Simulation summary

Compound; Case; Method; Remark; ΔΔE_TS (covered − clean, each vs. gas phase) [eV]
reaction Ir(EtCp)(CO)2* → Ir(EtCp)(CO)* + CO* on Ir(111) precovered with 7.4 O per nm²; 1.61 nm² cell; optB88-vdW//rev-vdW-DF2; "the same calculation in rev-vdW-DF2 missed its lab check on clean surfaces' barriers; the saddle has no imaginary mode on a rigid slab; it binds differently on the clean surface"; 1.97
reaction Ni(CH2CHCH2)(Cp)* → Ni(CH2CHCH2)* + (Cp)* on Ni/Si-terminated NiSi(111) precovered with 7.8 Ni per nm²; 1.16 nm² cell; r2SCAN+rVV10//rev-vdW-DF2; "the same calculation in rev-vdW-DF2 missed its lab check on clean surfaces' barriers; the clean surface was searched harder than the layer; only an estimate, as no saddle converged; it binds differently on the clean surface; the clean surface's value is doubtful"; -2.40
surface reaction HCOOH_ads → CHOH_ads + O_ads on Mo(110) with 2.9 × 10¹⁴ cm⁻² of preadsorbed (CH3)3CN; 1.75 nm² cell; optB88-vdW//rev-vdW-DF2; "the same calculation in rev-vdW-DF2 missed its lab check on clean surfaces' barriers; the clean surface's cell may differ in width"; 0.40
the reaction Si2Cl6* → 2 SiCl3* on Si-terminated CoSi2(111) precovered with 1.3 iPr-amd per nm²; 1.49 nm² cell, iPr-amd: N,N'-diisopropylacetamidinate; optB88-vdW//rev-vdW-DF2; "the same calculation in rev-vdW-DF2 missed its lab check on clean surfaces' barriers; only an estimate, as no saddle converged; the clean surface's cell may differ in width; the clean surface's value is doubtful; it binds differently on the clean surface"; 0.22
H loss from SiH2Cl2* to give SiHCl2* and H* on the Si-terminated (111) facet of NiSi2 already carrying 8.7 Cl adatoms per nm²; 1.15 nm² cell; RPBE//rev-vdW-DF2; "the surface itself rearranges; it binds differently on the clean surface"; 2.23
reaction SiH3CH3* → SiH2CH3* + H* on Si-terminated IrSi(011) (axes b < a < c) precovered with 8.9 CH3 per nm²; 1.57 nm² cell; optB88-vdW//rev-vdW-DF2; "the same calculation in rev-vdW-DF2 missed its lab check on clean surfaces' barriers; the layer has a lower arrangement that the search missed; counts from the reactant's rearranged layer; the top may be too high, as its layer is in a higher form than the reactant's; the clean surface's value is doubtful"; 2.29
elementary step SiH(CH3)3* → Si(CH3)3* + H* on O-covered Ru(0001) with 9.8 preadsorbed O atoms per nm²; 1.02 nm² cell; r2SCAN+rVV10//rev-vdW-DF2; "the same calculation in rev-vdW-DF2 missed its lab check on clean surfaces' barriers; the clean surface's value is doubtful; it binds differently on the clean surface"; -0.88
Br loss from TaBr5* to give TaBr4* and Br* on the Si-terminated (10-12) facet of TaSi2 already carrying 6.5 I adatoms per nm²; 1.53 nm² cell; r2SCAN+rVV10//rev-vdW-DF2; "the same calculation in rev-vdW-DF2 missed its lab check on clean surfaces' barriers; the surface itself rearranges; the layer rearranges into a higher form than its reference, and a lower one may exist; the search may have missed a lower arrangement of the layer; the clean surface was searched harder than the layer; only an estimate, as no saddle converged; it binds differently on the clean surface"; 2.82